Calculated properties

With MS-PBEl, we obtain for CdHg₂Te₃ (No. 139) a N(E) within ~0.2 eV of EF of 0.504 states/eV per atom. With DFT-r2SCAN, we obtain for AgBa₂CoN (No. 123) a lattice constant a of 5.799 Å, a unit cell dimension c of 3.526 Å, a theoretical density of 6.378 g/cm³ and a mean NN distance of 2.544 Å. Calculations on TaW₂ (No. 227) with DFT-PBEsol yield a Poisson's ratio (Hill) of 0.353, a longitudinal sound speed in the polycrystalline material of 4.706 km s⁻¹, a vt (polycrystal) of 2.242 km s⁻¹ and a Debye characteristic temperature from elastic data of 291.7 K. Calculations on BaCuH₆Ti (No. 216) with DFT-PBEsol yield a formation energy of -0.03 eV atom⁻¹. Calculations on AuCoIn₂Ni₂ (No. 115) with DFT-r2SCAN (remark: not the ground state) yield a N(E) within ~0.2 eV of EF of 0.601 states/eV per atom, a spin polarisation near the Fermi level of -22.68 % and a largest local magnetic moment (spin contribution) of 1.884 Bohr magnetons. With DFT-r2SCAN, we obtain for HfCuSn (P63mc) (remark: doubtful: the k-mesh, or the interpolation on it, may be too coarse) a N(E) within ~0.2 eV of EF of 0.354 states/eV per atom. With optB88-vdW, we obtain for Ru₇Ti₂ (No. 69) (uniaxial [001] strain of +1.5%) a N(E) within ~0.2 eV of EF of 1.279 states/eV per atom. With DFT-PBEsol, we obtain for AlGa₂LuNi₄ (No. 166) (+0.5% biaxial strain parallel to (101̄0)) an atomic volume of 13.6 A^3/atom. With DFT-r2SCAN, we obtain for NiVO4 (C2/m) a shortest V–neighbor distance in the first coordination shell of 1.623 Å and a largest V–ligand distance in the first coordination shell of 1.696 Å. With DFT-r2SCAN, we obtain for Sc2O3 (P63mc) (at 12 GPa) a median photon energy hν for optical transitions of 7.723 eV. Calculations on Al₂Ru₇ (No. 164) with DFT-PBEsol yield an atomic volume of 13.6 A^3/atom. Calculations on AgAlO₈SSe (No. 12) (C2/m chemical order, 0% hetero-pairs) with BEEF-vdW (remark: doubtful: it includes the strain energy of another functional's geometry) yield an energy per atom referenced to the Cm atomic arrangement of 2.195 meV per atom. Calculations on CdHfN₂ (No. 141) with PET-MAD-S 1.6 (machine-learned potential) yield an elastic constant C44 of 103.1 GPa, a Poisson's ratio (Hill) of 0.283, a longitudinal sound speed in the polycrystalline material of 5.439 km s⁻¹, a vt (polycrystal) of 2.990 km s⁻¹ and a Debye characteristic temperature from elastic data of 426.4 K. Calculations on Ge₉Sn (No. 82) (+0.8% biaxial strain parallel to (001)) with PBEsol+SOC yield a N(E) within ~0.2 eV of EF of 0.019 states/eV per atom. With WC, we obtain for BiRbS₂ (No. 160) an effective mass of electrons of 0.22 m_e. With DFT-r2SCAN, we obtain for Pb₄SeTe₄Zn (No. 8) a min. optical phonon freq. at Γ (imag. as negative) of 25.21 cm-1.